Calculated properties

Within transition-state theory on r²SCAN+rVV10, the reaction MoCp2H2 → MoH(C5H5)2* + H* (MoCp2H2 = bis(cyclopentadienyl)dihydridomolybdenum) at a full inhibitor layer of acetic acid (bound by AcOH → C2H3O2* + ½ H2; 7.4 per nm²) on clean (110) facet of W (cell footprint 1.48 nm², gas pressure set to 10 Pa) (remark: not checked against measurements; from a constrained structure, not a true saddle; the final products' energy is unknown; the inhibitors move aside, over an unknown barrier; with estimated vibrations) is found to have a log10 of the site-normalized net reaction rate in s⁻¹ at 150 °C, with competing channels neglected of -58.3, a log10 of the site-normalized net reaction rate in s⁻¹ at 250 °C, with competing channels neglected of -47.3 and a log10 of the site-normalized net reaction rate in s⁻¹ at 350 °C, with competing channels neglected of -39.8.
The reaction N-H* + Hf(NMe2)4 → N-Hf(NMe2)3* + HNMe2 (Hf(NMe2)4 = tetrakis(dimethylamido)hafnium) at a full inhibitor layer of 2,2,6,6-tetramethyl-3,5-heptanedione (enol) (bound by Hthd + NH2* → C11H19O2* + NH3; 1.7 per nm²), less one molecule per cell, on a-Si₃N₄ surface bearing 4.3 NH₂ groups and 4.3 NH groups per nm² (cell footprint 1.16 nm², gas pressure set to 10 Pa) was studied in transition-state theory on HSE06-D3(BJ)//r²SCAN+rVV10 (remark: not checked against measurements; its edge-sharing tetrahedra may be unusually reactive; one patch of a glass that a learned potential made; the reference layer relaxed to a lower form; the slab has a lower form; with estimated vibrations), where its log10 of the site-normalized net reaction rate in s⁻¹ at 150 °C, with competing channels neglected equals -8.4, its log10 of the site-normalized net reaction rate in s⁻¹ at 250 °C, with competing channels neglected equals -8.3 and its log10 of the site-normalized net reaction rate in s⁻¹ at 350 °C, with competing channels neglected equals -8.2.
Within transition-state theory on HSE06-D3(BJ)//r²SCAN+rVV10, the reaction benzotriazole → C6H4N3* + H* (by N-H scission) on a-HfO₂ (6.7 OH/nm²) (cell footprint 1.19 nm², gas pressure set to 10 Pa) (remark: r2SCAN+rVV10 missed its lab check on sticking probabilities; one patch of a glass that a learned potential made; the product can fall back, so it assumes a further step that takes 1 s) is found to have a log10 of the site-normalized net reaction rate in s⁻¹ at 150 °C, with competing channels neglected of -1.1, a log10 of the site-normalized net reaction rate in s⁻¹ at 250 °C, with competing channels neglected of -1.0, a log10 of the site-normalized net reaction rate in s⁻¹ at 350 °C, with competing channels neglected of -2.2 and a log10 of the site-normalized net reaction rate in s⁻¹ at 450 °C, with competing channels neglected of -3.9.
Within transition-state theory on optB88-vdW//r²SCAN+rVV10, the reaction SiMe3(NHSiMe3) → hmds* + H* (by N-H scission; SiMe3(NHSiMe3) = hexamethyldisilazane) on bare Ru(0001) (1.01 nm² cell, gas at 10 Pa) (remark: r2SCAN+rVV10 missed its lab check on sticking probabilities; assumes that the H is carried off; with estimated vibrations) is found to have a log10 of the site-normalized net reaction rate in s⁻¹ at 150 °C, with competing channels neglected of -5.7, a log10 of the site-normalized net reaction rate in s⁻¹ at 250 °C, with competing channels neglected of -5.2, a log10 of the site-normalized net reaction rate in s⁻¹ at 350 °C, with competing channels neglected of -4.8 and a log10 of the site-normalized net reaction rate in s⁻¹ at 450 °C, with competing channels neglected of -4.5.